Calculated properties

Sn substituting for Sb in In4As3Sb [P1] (1 in 4) was studied in r²SCAN+SOC (remark: doubtful: it includes the strain energy of another functional's geometry), where its substitution energy equals 1.04 eV.
A Zn_{Co} center in CrMn2Co [Fm-3m, No. 225] (1 out of 8) was studied in BEEF-vdW (remark: doubtful: it includes the strain energy of another functional's geometry), where its substitution energy equals 0.77 eV.
In substituting for Mg (site 3 of 3) in Mg2ZrPt3 [P-3m1] (1 in 12) was studied in DFT (r2SCAN), where its substitution energy equals 0.49 eV.
Within PET-MAD-S 1.6 (machine-learned potential), Ti substituting for Sc in ScIn2AlN4 [Amm2] (1 in 4) is found to have a substitution energy of -0.52 eV.
A Ga_{Zn} center in Sc2RuZn4 [P4/nmm, No. 129] (1 out of 16) was studied in hybrid DFT (HSE06), where its substitution energy equals -0.42 eV.
Sc substituting for Ti (15-fold site) in Ti5Sn3 [P63/mcm] (1 in 20) was studied in DFT (r2SCAN), where its substitution energy equals -0.68 eV.
An Al_{Si} center (next to 4 Ni and 6 V) in VNiSi [P3m1, No. 156] (1 out of 12) was studied in DFT-PBEsol, where its substitution energy equals 0.70 eV.
V substituting for Ta in TiTaMo2 [P4/mmm] (1 in 8) was studied in r²SCAN+SOC, where its substitution energy equals 0.26 eV.
Within DFT (r2SCAN), Sb substituting for P (site 1 of 2) in SrV2P4O14 [P-1] (1 in 8) (remark: doubtful: it includes the strain energy of another functional's geometry) is found to have a substitution energy of 5.14 eV.
A Se_{Sb} center in Zn2Si2As3Sb [C2, No. 5] (1 out of 4) was studied in DFT (r2SCAN), where its substitution energy equals 0.08 eV.
A Sc_{Zr} center in ZrNbW4 [F-43m, No. 216] (1 out of 4) was studied in hybrid DFT (HSE06), where its substitution energy equals 0.23 eV.
A Pt_{Ge} center in chalcopyrite ZGP [I-42d, No. 122] (1 out of 8) was studied in MS-B86bl (remark: doubtful: it includes the strain energy of another functional's geometry), where its substitution energy equals 1.13 eV.